DFT results

| Crystal | Symmetry | System | Theory | Remark | Result |
|---|---|---|---|---|---|
| surface step cyclo[CH(SiCl3)CHCHCHCH]* → (Cp)* + SiCl3* on the Si-terminated C54-TiSi2(111) surface | - | - | harmonic transition-state theory on RPBE//rev-vdW-DF2 | the surface itself rearranges; a lower path, on which other bonds change too, may exist | log10 kb (s⁻¹ per site, unit coverages) at 300 °C -4.3 |
| gaseous AcOH | - | name: acetic acid | binary-encounter-Bethe (BEB) theory on Hartree-Fock orbitals with an ωB97M-V threshold | not checked against measurements | electron kinetic energy at the ionisation cross-section peak (E_peak) 92 eV |
| gaseous Mo(dmae) | - | name: (2-dimethylaminoethoxo)molybdenum | CCSD(T)//ωB97X-D3(BJ) | not checked against measurements; a ground state's spin is unsure | EA_ad (rearranged anion structure) 0.48 eV; vertical detachment energy of the rearranged anion 0.95 eV |
| gaseous HfH2F⁻ | - | singlet, anion of: fluorodihydridohafnium | ωB97X-D3(BJ) | - | Hirshfeld partial charge on hafnium -0.14 e; partial charge per H atom (Hirshfeld) -0.27 e; Hirshfeld partial charge on fluorine -0.33 e |
| 4H-SiC | - | Mg_Si defect, 4H polytype, charge +1, spin 3/2, on the quasi-cubic site of Si, about C3v symmetry, nucleus: Si with 4 C at 1.88 to 1.89 Å, 2.93 Å from the atom with the most spin | hybrid DFT (HSE06) | - | Voronoi spin population of the atom -0.003 electrons; net s-electron spin within the atom's projector augmented-wave sphere 0.001 electrons; Np↑ − Np↓ in the atom's PAW sphere -0.001 electrons; d contribution to the site's PAW-sphere spin magnetisation -0.001 electrons |
| Si(100)-(2×1), with one H on each dimer atom, carrying the product of MoO2Br2 → MoOBr2(H)* + O* (with what it took from the surface in brackets) | - | H2 adsorbed, 1.18 nm² supercell, gas pressure 10 Pa | transition-state theory on HSE06-D3(BJ)//r²SCAN+rVV10 | not checked against measurements | log10 θeq of the intact molecule at 250 °C, neglecting reactions -6.9 |
| clean (111) surface of copper | - | S atom (bonded to H, and to 3 Cu of the surface) of intact adsorbed SH, adsorbate coverage of 1.14 per nm² | r²SCAN ΔSCF on r²SCAN+rVV10 geometries | not checked against measurements | S 2p3/2 CLS relative to S coordinated to 2 H in an isolated H2S molecule, with the pre-adsorption surface work function added -3.38 eV; initial-state S 2p3/2 CLS vs S bonded to 2 H in H2S(g), after adding Φ of the adsorbate-free surface 0.77 eV; screening contribution to the S 2p3/2 binding energy shift with respect to S bound to 2 H in gaseous H2S, with the work function of the adsorbate-free surface added -4.15 eV |
| bare tungsten(110) | - | reaction Ru(EtCp)(NC4H4) → C11H12NRu* + H* (by C-H scission; Ru(EtCp)(NC4H4) = (ethylcyclopentadienyl)(pyrrolyl)ruthenium), simulation cell cross-section 1.13 nm² | r²SCAN+rVV10 | this method missed its lab check on barriers | saddle-point energy relative to the isolated reactants -4.09 eV |
| oxygen interstitial in a-In2O3 | - | at a site where it rests at charge 0 as a peroxide ion, with O bonded to In at 2.13 Å, In at 2.32 Å, and O bonded to In at 2.18 Å, In at 2.20 Å, In at 2.47 Å, Fermi level at the conduction band minimum, against ½O2 | DD-PBE0 | a learned potential made the glass; not checked against measurements, and a related check on crystals missed; one site in one model | E_f (q = 0) 1.19 eV; E_f (q = -2) -1.30 eV |
| perovskite SrTiO3:Y,Nb (1 Y_Ti + 1 Nb_Ti per 4 f.u.) | - | most stable configuration found, fully relaxed, P1 symmetry, pseudocubic a ≤ b ≤ c | DFT (PBEsol) | not checked against measurements; omits the quantum motion that keeps real SrTiO3 non-polar; includes local shifts around the defects | avg. Ti polar shift ∥ a 0.131 Å; average b-axis polar displacement of titanium atoms 0.142 Å; average polar displacement of Ti along c 0.083 Å |
| gas-phase reaction MoOF4 + Si(OH)(OSiH3)3 → MoO(OH)F3 + SiF(OSiH3)3 | - | second reactant: a molecular model of a lone silanol; surface modeled: silica | PW6B95-D3(BJ)//ωB97X-D3(BJ) | not checked against measurements | activation enthalpy at 298 K relative to the separated reactants on the singlet surface 2.7 kJ mol⁻¹ |
| NiSi2 | Fm-3m | Si_i defect, with one Ni atom displaced off-site | r²SCAN + defect scattering theory | not checked against measurements; the real crystal may never be dilute in its defects; less reliable, as a host atom has left its site; another form may be the real one | residual resistivity increase per at.% of defects, dilute limit 26.3 μΩ cm per at.% |
| zinc blende BP | - | Al_B defect, neutral defects at 1e20 cm⁻³ | HSE06 (partly with r²SCAN force constants) + T-matrix and Boltzmann transport | the same calculation in r2SCAN missed its lab check | relative decrease in lattice thermal conductivity κL at 300 K 55 %; Δ(1/κ) at 300 K 2.3 m K/kW |
| gas-phase reaction Fe(dmae)3 → Fe(dmae)2 + dmae | - | dmae: 2-dimethylaminoethoxo | a collision-limit estimate on PBE0-D3(BJ) | not checked against measurements; a ground state's spin is unsure | log10 of the upper limit to the high-pressure-limit rate constant (s⁻¹) at 200 °C -6.0; log10 of the upper limit to the high-pressure-limit rate constant (s⁻¹) at 300 °C -1.2; log10 of the upper limit to the high-pressure-limit rate constant (s⁻¹) at 400 °C 2.1 |
| the reaction Rh(CH2CHCH2)(CO)2* + H* → Rh(CO)2* + CH3CHCH2* on Rh(111) | - | - | r²SCAN+rVV10//rev-vdW-DF2 | the same calculation in rev-vdW-DF2 missed its lab check; DFT didn't follow the whole path; the slab's lower magnetic state isn't used | E_act vs. separately adsorbed reactants 1.14 eV |
| α-Al2O3 | R-3c | H_i-Si_Al complex, charge +1, spin 1/2, about C1 symmetry, nucleus: Si with 6 O at 1.76 to 1.88 Å, part of the defect, 3.61 Å from the atom with the most spin | hybrid DFT (HSE06) | this charge is never the stable one | Voronoi spin population of the atom 0.003 electrons; net s-electron spin within the atom's projector augmented-wave sphere 0.001 electrons; Np↑ − Np↓ in the atom's PAW sphere 0.001 electrons; d contribution to the site's PAW-sphere spin magnetisation 0.001 electrons |
| β-Si3N4 | - | C interstitial migration, path: the lowest for long-range travel along one line, charge -2 | DFT (PBEsol) | not checked against measurements | E_mig 1.69 eV; migration volume (positive if pressure raises the barrier) -1.6 Å^3; biaxial strain sensitivity of the activation energy for migration, (001) plane, tension positive 47 meV/%; lowest (signed) strain coefficient of the migration energy among orientations, under uniaxial tension along [100] -166 meV/%; largest (most positive) strain coefficient of the migration energy among orientations, under uniaxial tension along [100] 141 meV/% |
| gas-phase ion-pair formation e⁻ + GaCl(NEt2) → GaCl⁻ + NEt2⁺ (rearranged) + e⁻ | - | - | ωB97M-V//ωB97X-D3(BJ) | not checked against measurements | reaction threshold energy from thermochemistry at 0 K 5.66 eV |
| isolated Al adatom on Ni(111) | - | - | transition-state theory on r²SCAN+rVV10 with RPBE's prefactor | this method missed its lab check on barriers | adatom hop rate per path along the easy diffusion direction at 25 °C 1.1e+11 s⁻¹ |
| a shorted capacitor of wurtzite AlN (0001) between N-ended HfN(111) electrodes | - | 8 cation planes thick, rock-salt HfN strained to fit the film, abrupt single-domain model | RPBE on r²SCAN+rVV10 geometries | the same calculation in r2SCAN+rVV10 missed its lab check; includes any change in the interface's bonding | switching-induced shift of the electron injection barrier (P away from minus toward the electrode) -1.57 eV |
| gaseous GaMe(nBu) | - | name: butyl(methyl)gallium | ωB97M-V//ωB97X-D3(BJ) | - | root-mean-square orbital radius r_rms of the excess electron (relaxed anion) 2.2 Å |
| amorphous phase of In-Ga-Zn-O with 4:2:3 cation stoichiometry | - | In atom (bonded to 5 O at 2.06 to 2.24 Å), melt-quench model no. 2, without defects | DFT (r2SCAN) | such values missed their lab check, which had only other elements; a learned potential made the glass | ¹¹⁵In quadrupolar coupling constant C_Q 241 MHz; quadrupolar asymmetry parameter ηQ 0.36 |
| symmetric tilt boundary on the (30-31) plane of hcp zirconium, rotation axis [1-210] | - | - | PBEsol + Landauer transport | the same calculation in r2SCAN missed its lab check; a lower structure may exist; may depend on the cell's size | resistance-area product 2.02 fΩ m²; mean electron reflectivity 51.0 %; ballistic Landauer conductance per unit area 0.2520 ×10¹⁵ S/m² |
| low-density amorphous InGaZnO4 (5.53 g/cm³) | - | O atom (bonded to 1 Ga and 2 Zn; 3.45 Å from the defect) at an O vacancy (charge 0; the missing O was bonded to 2 In and 1 Ga; nearest metals Ga at 1.2 Å, In at 1.8 Å, In at 2.6 Å, Ga at 3.3 Å and Zn at 3.6 Å) | LAK on r²SCAN geometries | such values missed their lab check; a learned potential made the glass | ¹⁷O quadrupole coupling constant (C_Q) 4.72 MHz |